Crystal, Functional, Sensitivity of stacking-fault energy to solute concentration [mJ/m² per at.%], Stacking fault energy of the pure metal [mJ/m²], Solute misfit volume [Å3]
technetium in copper, r2SCAN, 0.608, 51.074, 4.334
lanthanum in gold, r2SCAN, -4.720, 32.428, 16.958